| Crystal | Space group | System | Functional | Remark | Result |
|---|---|---|---|---|---|
| 4H-SiC | P63mc | Be on Si's site next to P on C's site, 4H polytype, charge 0, spin 1/2, on the hexagonal site of Si and the quasi-cubic site of C, about C1 symmetry, nucleus: C with 1 Be at 1.81 Å and 3 Si at 1.85 to 1.86 Å, 3.0 Å from the atom with the most spin | r2SCAN on HSE06 geometries | - | net spin on the atom (in its Voronoi cell) 0.057 electrons |
| polar o-HfO₂ with 6.25% of the cations replaced by Gd and 1.56% of the O sites left vacant as compensation | - | (111) film at 0% biaxial strain, one quasi-random Hf30Gd2O63 cell, uniform polarization reversal through the tetragonal structure | r2SCAN+rVV10 | not checked against measurements; the tetragonal structure is distorted | switching barrier 59.3 meV per formula unit; energy of the reversed state relative to the start, with the dopants left in place 24.0 meV per formula unit; spontaneous polarization (half the charge switched along c) 49.1 μC/cm²; spontaneous polarization (normal to the film) 28.6 μC/cm² |
| the second transition state in the aqueous cleavage of the Si-O bond of Si(OSiH3)3-OSiH3 (a cluster model of SiO2) by OH⁻ with N(CH3)4⁺ | - | 3 further explicit waters, etchant at 1 mol/L, its parts already together, associative path; at this point: Si-O breaks | ωB97M-V/SMD//B3LYP-D4 | - | Si-O Wiberg bond order (bond to the leaving group) 0.18; intrinsic atomic orbital charge on the central Si 1.88 e; intrinsic atomic orbital charge on the leaving O -1.04 e |
| clean monoclinic ZrO₂(-111) surface | - | surface Zr atom (bonded to 6 O, and to F of the adsorbate; 0.9 Å below the adsorbate-free surface's top heavy atom; one of 3 alike) beside reacted SF4 (split into F3S (on O and Zr) and F (on Zr)), coverage 0.75 per nm² | HSE06 ΔSCF on r2SCAN+rVV10 geometries | its lab check passed, but had no case like this; other products may be lower; less sure for a transition metal in a compound | core-level Zr 3d5/2 binding-energy shift (relative to the substrate's own line) 0.09 eV |
| single GaSe sheet on a polar monolayer Al₂Se₃ substrate of the α-In₂Se₃ structure type | - | 1×1 on 1×1 cells, the polar layer strained to fit, the polar layer's dipole towards GaSe, which lies on its fourfold side | rev-vdW-DF2 with spin-orbit coupling | not checked against measurements | conduction band offset (GaSe's edge minus the polar layer's) -0.822 eV; conduction band edge of GaSe relative to the vacuum below the polar layer -5.758 eV |
| cuprite Cu₂O | - | Zn–N complex (Zn_Cu–N_O), charge 0, atom: Cu with 1 N at 1.82 Å and 1 O at 1.86 Å, 1.8 Å from the defect | r2SCAN meta-GGA | - | Bader charge of Cu (ground state) 0.50 e; change in the Bader charge of Cu (from the perfect crystal) -0.05 e |
| adsorbed OH on clean TiC(100) | - | coverage 0.82 per nm², intact | RPBE | the same calculation in r2SCAN+rVV10 missed its lab check; at best metastable, as a reacted form is lower in r2SCAN+rVV10 | adsorption energy (negative if bound) -2.39 eV |
| alpha-quartz GeO₂ | P3₁21 | Hf–Hf complex (Hf_Ge–Hf_Ge), charge +1, spin 1/2, about C1 symmetry, nucleus: Ge with 4 O at 1.73 to 1.74 Å, 3.36 Å from the atom with the most spin | HSE06 hybrid DFT | a lower, rearranged state exists; the sign means little, as η is near 1 | quadrupole coupling eQVzz/h of ⁷³Ge -16.5 MHz; field-gradient asymmetry η 0.99 |
| wurtzite GaN | P63mc | Fe on Ga's site next to Sc on Ga's site, charge 0, spin 5/2, about C1 symmetry, nucleus: Ga with 4 N at 1.93 to 1.96 Å, 3.24 Å from the atom with the most spin | DD-PBE0 on HSE06 geometries | - | quadrupole coupling eQVzz/h of ⁶⁹Ga 4.49 MHz; net spin on the atom (in its Voronoi cell) 0.011 electrons |
| IrSi | Pnma | vacancy-mediated migration of Rh, on Ir's site, paired with a vacancy of Ir, axes b < a < c | optB86b-vdW on r2SCAN geometries | not checked against measurements | solute-vacancy binding energy (positive if they attract) 0.00 eV |
| amorphous InGaZnO_x (In/Ga/Zn molar ratio 2/1/3) | - | Zn atom (bonded to 4 O at 1.91 to 1.97 Å), defect-free, quenched sample 4 | HSE06 on r2SCAN geometries | such values missed their lab check; a learned potential made the glass | quadrupole coupling C_Q of ⁶⁷Zn -21.7 MHz |
| CH₃C(O)O(ads) → CH₂C(O)O(ads) + H(ads) on the Rh(100) surface | - | - | rev-vdW-DF2 | - | C-H distance in the transition state (breaking bond) 1.44 Å; magnitude of the transition state's imaginary frequency (rigid slab) 792 cm-1; net Bader charge on the adsorbate in the transition state -0.70 e; zero-point correction to the forward barrier -0.16 eV |
| N,Cl-codoped polar orthorhombic ZrO₂ (Pca2_1) with N on 1.56% and Cl on 1.56% of the anion sites | - | stress-free, Zr32O62NCl cell | r2SCAN meta-GGA | - | mean static permittivity (at fixed strain) 26.4; static permittivity along the long axis a (at fixed strain) 22.4; static permittivity along b (at fixed strain) 28.1; static permittivity along the polar axis c (at fixed strain) 28.6 |
| gas-phase reaction SiCl3(CH2CH2CH3) + SiH3NHSiH3 → SiCl2(N(SiH3)2)(CH2CH2CH3) + HCl | - | second reactant: a molecular model of an imide bridge; surface modeled: silicon nitride | ωB97X-D3(BJ) | - | reaction entropy at 298 K and 1 bar -45.9 J/(mol K) |
| baddeleyite-type HfO₂ | - | W in an interstitial position, in its lowest form at each charge | HSE06 hybrid DFT | the supercell may bias an open shell's anisotropy; not checked against measurements | change in formation energy at a hydrostatic volume change of -1.5% (charge +1, Fermi level at the valence band top) 319 meV; change in formation energy at a hydrostatic volume change of +1.5% (charge +1, Fermi level at the valence band top) -307 meV; change in formation energy at -2% biaxial strain in the (001) plane (charge +1, Fermi level at the valence band top) 130 meV; change in formation energy at +2% biaxial strain in the (001) plane (charge +1, Fermi level at the valence band top) -200 meV; change in formation energy at -1% strain under uniaxial stress along [100] (charge +1, Fermi level at the valence band top) 73 meV; change in formation energy at +1% strain under uniaxial stress along [100] (charge +1, Fermi level at the valence band top) -69 meV |
| AlRu | Pm-3m | vacancy-mediated migration of Au, starting from Au on Al's site and a vacancy of Al, whose lowest pair has Au moved to Ru's site | RPBE on r2SCAN geometries | the same calculation in r2SCAN missed its lab check; a structure wasn't relaxed in its final electronic state; the lowest pair isn't fully relaxed; a lower, disordered structure isn't counted; an upper bound; the vacancy wasn't relaxed in its final electronic state | activation energy of diffusion at a fixed vacancy concentration 2.67 eV |
| decomposition step of surface-bound cyclic CCHCH(O)CHCH to cyclic CCHCHCHCH plus adsorbed O on Pt(111) | - | - | rev-vdW-DF2 | not checked against measurements | reaction energy (each species adsorbed separately) -0.11 eV |
| the aqueous cleavage of the Ti-O bond of Ti(OH)2F-OTi(OH)3 (a cluster model of TiO2) by OH⁻ | - | 3 further explicit waters, etchant at 1 mol/L, hydrolysis | ωB97M-V/SMD//B3LYP-D4 | this method missed its lab check; includes the metal's uptake of water; the metal may hold too few waters; forms with a further bridge, which can be much lower, were left out | electronic energy of the reactant complex relative to the separated reactants -150.7 kJ/mol; electronic energy of the transition state relative to the separated reactants (Ti-O breaks) -112.4 kJ/mol |
| GaInO₄Zn | P2/m | N–Li complex (N_O–Li_Zn), with its cations ordered, on the O site with 2 Ga + 2 Zn neighbours at a mean 1.99 Å, net spin 1 μB at charge +3 and 2 μB at charge +2, in a metastable form at charge +2 | DD-r2SCAN | one charge is never the lowest (negative U); such values missed their lab check | vertical photoionization energy (electron release from charge +2) 2.62 eV; vertical emission energy if radiative (hole capture at charge +2) 1.47 eV |
| a single Pb adatom on Ta(110) | - | - | transition-state theory on RPBE with r2SCAN+rVV10's prefactor | the same calculation in r2SCAN+rVV10 missed its lab check on barriers; only a scale, as the barrier is under 3 kT | rate per path of hopping in the easiest direction (250 °C) 5.8e+10 s⁻¹; rate per path of hopping in the easiest direction (400 °C) 9.9e+10 s⁻¹ |
| MgO | - | vacancy–Ti complex (V_Mg–Ti_Mg), in its lowest form at each charge | HSE06 hybrid DFT | not checked against measurements | change in formation energy at a hydrostatic volume change of -1.5% (charge 0) 12 meV; change in formation energy at a hydrostatic volume change of +1.5% (charge 0) -16 meV; change in formation energy at -2% biaxial strain in the (001) plane in the most favourable orientation (charge 0) -56 meV; change in formation energy at +2% biaxial strain in the (001) plane in the most favourable orientation (charge 0) -77 meV; change in formation energy at -1% strain under uniaxial stress along [110] in the most favourable orientation (charge 0) -16 meV; change in formation energy at +1% strain under uniaxial stress along [110] in the most favourable orientation (charge 0) -15 meV |
| InAl3As4 | P-43m | Pb on In's site, an ordered alloy | r2SCAN meta-GGA | - | Bader charge of the Pb atom (defect charge +1) 0.60 e; Bader charge of the Pb atom (defect charge 0) 0.59 e; Bader charge of the Pb atom (defect charge -1) 0.58 e |
| amorphous Ga-Zn mixed oxide with a molar Ga-to-Zn ratio of 2:1 | - | Ga atom (bonded to 5 O; 3.31 Å from the defect) at an O vacancy holding one H (charge -1; as H on metal; the missing O was bonded to 2 Ga and 1 Zn; nearest metals Ga at 1.4 Å, Zn at 1.8 Å, Ga at 2.2 Å, Ga at 3.1 Å and Ga at 3.2 Å) | r2SCAN meta-GGA | such values missed their lab check; a learned potential made the glass; metals trap two of the electrons | quadrupole coupling C_Q of ⁷¹Ga -15.9 MHz; field-gradient asymmetry η 0.54 |
| anti-aligned MgCl₂-on-PtS₂ bilayer under in-plane interlayer translation from the AbC AcB to the AbC BaC registry | - | sites lettered from the bottom, anions in capitals, strained to a common lattice | r2SCAN+rVV10 | not checked against measurements | sliding barrier (out of AbC BaC stacking) 12.11 meV per unit cell; sliding barrier per area (out of AbC BaC stacking) 1.107 meV/Å²; sliding barrier (out of AbC AcB stacking) 11.74 meV per unit cell; peak interlayer shear stress (out of AbC BaC stacking) 266 MPa |
| clean rutile TiO₂(110) surface | - | surface Ti atom (bonded to 5 O, and to N of the adsorbate; 1.0 Å below the adsorbate-free surface's top heavy atom) beside the adsorbed product of the step NH3 → NH2* + H* (NH3 dissociates at a bond to H), coverage 0.87 per nm² | r2SCAN+rVV10 | the product may have lower forms | shortest bond length Ti-O 1.95 Å; longest bond length Ti-O 2.27 Å; bond length Ti-N (to the adsorbate) 1.92 Å |
| reactant complex of the gas-phase abstraction Ir(EtCp)(CO)2 + Cl → Ir(cyclo[C(CHCH3)CHCHCHCH])(CO)2 + HCl | - | doublet | r2SCAN-D4//ωB97X-D3(BJ) | not checked against measurements | enthalpy at 298 K relative to the separated reactants -145.8 kJ/mol |
| AlH(CH₃)₂* → AlH(CH₃)* + CH₃* over IrAl(110) terminated by Al and Ir, F precoverage 9.8 nm⁻² | - | 1.02 nm² cell | harmonic transition-state theory on optB88-vdW//rev-vdW-DF2 | the same calculation in rev-vdW-DF2 missed its lab check on clean surfaces' barriers; the surface itself rearranges; the layer rearranges into a higher form than its reference, and a lower one may exist; an adsorbed state may be short-lived; the layer has a lower arrangement that the search missed; the saddle has no imaginary mode on a rigid slab; the search may have missed a lower arrangement of the layer; may include a further rebuilding of the surface | log10 of the backward rate constant in s⁻¹ (300 °C, per site at unit coverages) 6.7 |
| a free-standing (001) film of 6 cation layers cut from polar orthorhombic (Pca21) ZrO2 | - | polar axis c, 1×2 cell, with 2 × (OH⁻ added on the positive face and H⁺ added on the negative face), doped with 1 Sn for Zr per 53 Å² cell, dopants in the outermost cation layer at the polarization's negative face | one-shot HSE06 on r2SCAN+rVV10 orbitals and geometries | the same calculation in r2SCAN+rVV10 missed its lab check | segregation energy from the film's middle (negative if favorable) -0.226 eV per Sn |
| reaction CoCp(CO)2(g) + 6 H2O2(g) → Co(s) + 7 CO2(g) + 17/2 H2(g) | - | - | RPBE//rev-vdW-DF2 | this method missed its lab check, putting depositions too far uphill | electronic reaction energy -17.27 eV; reaction free energy with each gas at 1 bar (200 °C) -23.41 eV; reaction free energy with each gas at 1 bar (300 °C) -24.36 eV; reaction free energy with each gas at 1 bar (400 °C) -25.33 eV |
| aqueous conversion of [Zr(C7H5O3)(OH)3(H2O)2] (distorted octahedral, singlet, ligand bound by 1 carboxyl O, protonated at phenolic O) to [Zr(C7H4O3)(OH)2(H2O)2] (octahedral, singlet, ligand bound by 1 carboxyl O and 1 phenolic O) | - | balanced by liquid water; ligand, in any protonation state: salicylate | ωB97M-V/SMD//B3LYP-D4 with no outer waters | not checked against measurements | standard Gibbs energy change at 25 °C -4.3 kJ/mol |
| hydroxylated wurtzite ZnO(0001) (5.6 bridging OH/nm²) | - | surface Zn atom (bonded to 3 O, and to N of the adsorbate; 1.2 Å below the adsorbate-free surface's top heavy atom) beside the adsorbed product of the step O-H* + SnMe(NMe2)3 → O-SnMe(NMe2)2* + HNMe2, coverage 0.92 per nm² | HSE06 ΔSCF on r2SCAN+rVV10 geometries | its lab check passed, but had no case like this; the slab has an unscreened polarization field; the slab's own field lowers the top's lines by roughly 0.2 eV against the substrate's; its calibration, in a metal, may not carry over; the product may have lower forms | core-level Zn 2p3/2 binding energy (from the vacuum level of the adsorbate-free surface, calibrated to one measured line) 1024.19 eV |
| the second intermediate in the aqueous cleavage of the Si-Si bond of SiF3-SiH3 (a cluster model of silicon) by water (helped by NH3) | - | 3 further explicit waters, etchant at 1 mol/L, associative path; at this point: with the bond broken and a new group on the center | B3LYP-D4/C-PCM | - | Si-Si distance (bond to the leaving group) 4.184 Å; Si-O distance (new bond) 1.581 Å; angle between the new bond and the bond to the leaving group 85 degrees |